First-principles data

formula, space group, system, method, remark, result
NiAl2, "C2/m, no. 12", "(100) surface plane, 19.3 Å thin film", DFT (r2SCAN), -, work function 4.49 eV
Ag3PS4, "Pmn2_1, no. 31", "phosphorus-site cobalt, 1 in every 4 substituted", hybrid DFT (HSE06), -, calculated HOMO-LUMO gap 1.004 eV
Au2AgInSb, "P3m1, no. 156", -, MACE-MPA-0 (machine-learned potential), doubtful: it relaxed to a cell whose proportions differ from the given one's by over 8%; without LO-TO splitting, maximum zone-center phonon frequency (no LO-TO splitting) 110 cm-1
Hf12Ga3SiC8, "C2/m, no. 12", middle pair, DFT (PBEsol), -, average DOS within approximately ±0.4 eV of the Fermi level 0.244 states/eV per atom; binding energy Eb of the defect pair (negative for attraction) -0.197 eV
Nb4ZnSi, "P4/mcc, no. 124", "(101) surface plane, 5.9 Å thin film", HSE12, doubtful: it includes the strain energy of another functional's geometry, E_surf 2.52 J m-2
Sc4As3Te, "Cmmm, no. 65", "tellurium-site sulfur, 1 in every 4 substituted", DFT (r2SCAN), -, substitution energy E_sub -1.55 eV
In8Bi4Se3S, C222, -, DFT (r2SCAN), doubtful: the cell and its end members may not have kept one structure, In2BiSe–In2BiS mixing energy (I41/amd endmembers as reference) 1.471 meV per atom
NiAs-type TiSe, -, "titanium-site lithium, 1 in every 18 substituted", hybrid DFT (HSE06), -, substitution energy E_sub -0.05 eV
C1b MnRhSb, -, "(110) surface plane, 6.4 Å thin film", DFT (r2SCAN), -, magnetic moment per atom 1.47 μB per atom
L12 TiPt3, -, "platinum-site arsenic, 1 in every 24 substituted", MACE-MPA-0 (machine-learned potential), -, substitution energy E_sub 1.74 eV
Ga6AlAs7, "I-4m2, no. 119", "arsenic-site phosphorus (site 4 of 4), 1 in every 14 substituted", PET-OMat-S (machine-learned potential), -, substitution energy E_sub -0.19 eV
PrB4, P4/mbm, -, r2SCAN+SOC, -, calculated band gap Eg 0.00 eV
HfTiN2, R-3m, "O substituting for N, 1 in 14", DFT (PBEsol), -, substitution energy E_sub -1.36 eV
Co5Pt2Pd, "R3m, no. 160", "platinum-site nickel (site 1 of 2), 12.5% Ni substitution", DFT (r2SCAN), -, average DOS within approximately ±0.4 eV of the Fermi level 0.877 states/eV per atom; DOS spin polarization near EF -67.10 %; total spin moment per cell 41.65 μ_B; highest spin moment of any atom 2.100 μ_B
stannite Cu2CdSiTe4, I-42m, "Co substituting for Cu, 1 in 8", DFT (r2SCAN), -, calculated widest band gap in the vicinity of the Fermi level 0.605 eV; calculated HOMO-LUMO gap 0.000 eV
La6Sn2NO, "Fm-3m, no. 225", "oxygen-site fluorine, 1 in every 4 substituted", SOGGA, -, average DOS within approximately ±0.4 eV of the Fermi level 0.829 states/eV per atom
Sc2RuPd, "P4/mmm, no. 123", "scandium-site niobium, 1 in every 16 substituted", DFT (r2SCAN), -, cell parameter a 3.252 Å; c-axis lattice parameter 6.417 Å; average distance from the dopant site to its 14 nearest neighbors 2.965 Å; per-atom volume change ΔV/V0 -0.165 %
Ag2CdSnS3Se, "Cm, no. 8", "silver-site zinc, 1 in every 8 substituted", hybrid DFT (HSE06), -, calculated HOMO-LUMO gap 0.000 eV
Ag3PSe4, "Pmn2_1, no. 31", "phosphorus-site nickel, 1 in every 4 substituted", DFT (r2SCAN), -, calculated widest band gap in the vicinity of the Fermi level 0.402 eV; calculated HOMO-LUMO gap 0.000 eV
RhNiCu4, P4/mmm, -, DFT (r2SCAN), -, C33 207.4 GPa; C44 108.5 GPa; VRH Poisson's ratio 0.353; polycrystalline longitudinal elastic wave velocity vl 5.255 km/s; polycrystalline shear wave velocity 2.504 km/s; elastic Debye temperature θD 368.8 K
MgSc3In2, "P-3m1, no. 164", "(10-10) surface plane, 8.6 Å thin film", r2SCAN+D3(BJ), -, E_surf 1.47 J m-2
WCo2Pt, "I-4m2, no. 119", -, DFT (PBEsol), -, polycrystalline longitudinal elastic wave velocity vl 5.410 km/s; polycrystalline shear wave velocity 2.878 km/s; elastic Debye temperature θD 411.2 K
Rb2ReCl6, "Fm-3m, no. 225", "(111) surface plane, 11.5 Å thin film", hybrid DFT (HSE06), not the ground state, highest spin moment of any atom 2.116 μ_B
RbVO3, "Pbcm, no. 57", "(010) surface plane, 22.6 Å thin film", DFT (r2SCAN), -, E_vac − E_CBM 3.32 eV
CaAuBiSe3, P21/m, "(010) surface, 8.1 Å film", DFT (PBEsol), -, average nearest-neighbor distance ⟨dNN⟩ 2.638 Å; film thickness (nucleus to nucleus) 7.492 Å; closest atom–atom distance 2.469 Å
Mo3Zn, "Pm-3n, no. 223", "neutral missing molybdenum atom, Mo-rich environment, 32 atoms per supercell", vdW-DF2, doubtful: it includes the strain energy of another functional's geometry, E_form 1.50 eV
rutile-type RuO2, -, "ruthenium-site cadmium, 12.5% Cd substitution", GAM, "doubtful: the average over energy may be far from the value at the Fermi level itself, and can even change the other way", average DOS within approximately ±0.4 eV of the Fermi level 0.639 states/eV per atom
HfTi3C2, P-3m1, -, PET-OMat-S (machine-learned potential), -, C44 14.55 GPa; VRH Poisson's ratio 0.330
BaNiCu2, "R-3m, no. 166", "(11-20) surface plane, 6.2 Å thin film", HISS, -, average DOS within approximately ±0.2 eV of the Fermi level 0.453 states/eV per atom
V3WAl2C2, "P3m1, no. 156", -, r2SCAN+SOC, doubtful: it includes the strain energy of another functional's geometry, formation energy -0.48 eV/atom
TaNiP, "Pnma, no. 62", "(100) surface plane, 9.1 Å thin film", hybrid DFT (HSE06), doubtful: it includes the strain energy of another functional's geometry, E_surf 2.71 J m-2
Co3Pt3Ni2, "Immm, no. 71", -, DFT (PBEsol), -, magnetic moment per atom 1.01 μB per atom